DFT results

Q: What does r²SCAN+rVV10//PBE0-D3(BJ) give for the gas-phase reaction CH3CH2I → C2H4 + HI (remark: not checked against measurements)?
A: The reaction enthalpy at 298 K is 100.4 kJ/mol.

Task: estimate the PBE0-D3(BJ) result for the gas-phase reaction Al(CH3CH(CH3)O)Cl2 → Al(CH3CHO)Cl2 + CH3 (remark: not checked against measurements).
Answer: reaction enthalpy at 298 K 349.5 kJ/mol and reaction entropy at 298 K and 1 bar 179 J/(mol K)

Task: estimate the ωB97M(2)//PBE0-D3(BJ) result for the gas-phase reaction Rh(iPr-amd)(chd) + NH3 → Rh(NH2)(chd) + HiPr-amd (chd: 1,3-cyclohexadiene, iPr-amd: N,N'-diisopropylacetamidinato) (remark: not checked against measurements).
Answer: reaction enthalpy at 298 K 123.0 kJ/mol

Q: What does r²SCAN-D4//PBE0-D3(BJ) give for the gas-phase reaction Ir(MeCp)(cod) → Ir(cod) + MeCp (cod: 1,5-cyclooctadiene) (remark: not checked against measurements)?
A: The reaction enthalpy at 298 K is 444.4 kJ/mol.

Q: What does PW6B95-D3(BJ)//ωB97X-D3(BJ) give for the gas-phase oxygen transfer Ru(tmm)(CO)2 + N2O → RuO(tmm)(CO)2 + N2 (tmm: trimethylenemethane) (remark: the same calculation in ωB97M-V missed its lab check on transition metals' reaction enthalpies; a species has a lower, rearranged form)?
A: The reaction enthalpy at 298 K is -71.5 kJ/mol.

Task: estimate the ωB97M(2)//PBE0-D3(BJ) result for the gas-phase reaction TiI4 + H2O → TiI3(OH) + HI (remark: not checked against measurements).
Answer: reaction enthalpy at 298 K 24.3 kJ/mol

Q: What does r²SCAN-D4//ωB97X-D3(BJ) give for the reaction SiHCl3(g) + Si2Cl6(g) → SiHCl2SiCl3(g) + SiCl4(g) (remark: not checked against measurements)?
A: The reaction enthalpy at 298 K is 8.4 kJ/mol.

Q: What does ωB97M(2)//PBE0-D3(BJ) give for the gas-phase reaction VBr4 + H2O → VBr3(OH) + HBr (remark: not checked against measurements)?
A: The reaction enthalpy at 298 K is 27.1 kJ/mol.